Simulation summary

When CuZn2GaTe4 (space group I-42m) (+0.8% biaxial strain in the (100) plane) is calculated with MACE-MPA-0 (machine-learned potential), the volume is 29.4 Å³ per atom. We ran DFT-PBEsol on CsK2Al3Bi3H3 (space group R3) (remark: doubtful) and found that its mean electronic relative permittivity is 9.919 and its long-wavelength refractive index (mean over directions) is 3.149. We ran MACE-MPA-0 (machine-learned potential) on H6 Na1 Rb2 Rh1 (space group P-3m1) and found that its shear modulus (Hill average) is 7.15 GPa, its Young's modulus (Hill average) is 18.59 GPa, its elastic constant C11 is 31.45 GPa, its elastic constant C12 is 13.91 GPa, its elastic constant C13 is 2.25 GPa and its elastic constant C33 is 39.24 GPa. We ran DFT-r2SCAN on Co1 In2 Pd1 Ti2 Zn2 (space group P-4m2) (remark: without LO-TO splitting) and found that its top optical phonon is 269 cm⁻¹. We ran PET-MAD-S 1.6 (machine-learned potential) on Na1 Pd2 (space group Fd-3m) and found that its shear modulus (Hill average) is 40.00 GPa, its Young's modulus (Hill average) is 104.3 GPa, its elastic constant C11 is 129.5 GPa, its elastic constant C12 is 67.86 GPa, its elastic constant C44 is 47.61 GPa and its Poisson's ratio (Hill average) is 0.303. When calcium pyroniobate (space group C2/m) is calculated with SevenNet-0 (machine-learned potential), the shear modulus (Hill average) is 26.06 GPa, the Young's modulus (Hill average) is 70.75 GPa, the Poisson's ratio (Hill average) is 0.357, the longitudinal speed of sound in a polycrystal is 5.857 km/s, the transverse speed of sound in a polycrystal is 2.760 km/s and the elastic Debye temperature is 361.9 K. When As1 Cl4 La4 P1 (space group C2/m) is calculated with rVV10, the energy of formation is -2.12 eV per atom. When TaZnGaGe (space group I-4m2) is calculated with DFT-r2SCAN, the density is 10.40 g/cm³, the mean distance to the nearest neighbour is 2.641 Å, the lattice constant a is 3.735 Å, the lattice constant c is 8.900 Å and the mean distance from the Ge site to its 12 nearest neighbours is 2.817 Å. We ran DFT-HSE06 on Al4 As3 P1 Si4 (space group Cm) and found that its theoretical band gap is 1.67 eV. We ran DFT (LDA) on As1 Ga1 In1 Sb1 (space group P4/nmm) (remark: doubtful: it includes the strain energy of another functional's geometry) and found that its energy of formation is 0.02 eV per atom. We ran DFT-r2SCAN on Cu2 La1 O2 Te2 Y1 (space group P4mm) and found that its volume is 19.6 Å³ per atom. When As1 F6 In1 V1 (space group P3) is calculated with DFT-HSE06, the largest spin moment on one atom is 2.390 μB. When β-plumbic oxide (-1.5% uniaxial strain parallel to [100]) is calculated with DFT-PBEsol, the lowest optical phonon at the zone centre (negative if imaginary) is -27.00 cm⁻¹. When Pb4PtS4Se (space group R-3m) is calculated with DFT-HSE06, the theoretical band gap is 0.00 eV. When Mg2 Ti2 Zr1 (space group I4/mmm) is calculated with PET-OMAD-S (machine-learned potential) (remark: doubtful: it relaxed to a cell whose proportions differ from the given one's by over 8%), the elastic constant C44 is 51.90 GPa, the Poisson's ratio (Hill average) is 0.344, the longitudinal speed of sound in a polycrystal is 4.824 km/s, the transverse speed of sound in a polycrystal is 2.350 km/s and the elastic Debye temperature is 290.9 K. When GeTe (space group Pnma) is calculated with PET-MAD-S 1.6 (machine-learned potential) (remark: doubtful: it includes the strain energy of another functional's geometry), the energy relative to the R3m structure is 13.85 meV/atom. When Ba1 S6 Ta2 (space group P-31m) is calculated with DFT (LDA) (remark: without LO-TO splitting), the top optical phonon is 401 cm⁻¹. We ran DFT-PBEsol on WSi2C3 (space group Imm2) (+1.5% uniaxial strain along [001], other dimensions held) and found that its lowest optical phonon at the zone centre (negative if imaginary) is 169.4 cm⁻¹. We ran DFT-r2SCAN on monoclinic wolframite scandium orthoniobate (ε_biax = +3% in the (001) plane) and found that its volume is 12.0 Å³ per atom. We ran MACE-MPA-0 (machine-learned potential) on Ba10 La1 Mg1 (space group I4/mmm) (remark: doubtful: it relaxed to a cell whose proportions differ from the given one's by over 8%) and found that its lowest optical phonon at the zone centre (negative if imaginary) is 28.01 cm⁻¹. We ran DFT-HSE06 on Cs2 Ge1 P2 (space group Ibam) (-3.6% biaxial strain in (100), no Poisson relaxation) and found that its theoretical band gap is 1.91 eV. When HfZrNb2V4Ge4 (space group I4mm) is calculated with PET-OMat-S (machine-learned potential), the bulk modulus is 162 GPa. We ran DFT-HSE06 on Al1 Bi1 In2 P2 (space group P-3m1) and found that its theoretical band gap is 0.00 eV. When Ca1 F4 Hg1 (space group P4/mmm) (superlattice, 1/1 stacking) is calculated with DFT-r2SCAN, the density is 6.276 g/cm³, the mean distance to the nearest neighbour is 2.373 Å, the lattice constant a is 3.894 Å, the lattice constant c is 5.525 Å, the mean distance from Ca to its 8 nearest neighbours is 2.366 Å and the mean distance from Hg to its 8 nearest neighbours is 2.409 Å.